Computed values

| crystal | symmetry | theory | result |
|---|---|---|---|
| Ba2RuO3 | Immm | r2SCAN | ⟨q_Bader⟩(Ba) 1.48 e; ⟨q_Bader⟩(Ru) 0.90 e; ⟨q_Bader⟩(O) -1.29 e |
| C4H14F5InN2 | Ibam | r2SCAN+rVV10 | ⟨q_Bader⟩(N) -1.16 e; ⟨q_Bader⟩(H) 0.24 e; ⟨q_Bader⟩(In) 2.20 e; ⟨q_Bader⟩(C) 0.16 e; ⟨q_Bader⟩(F) -0.79 e |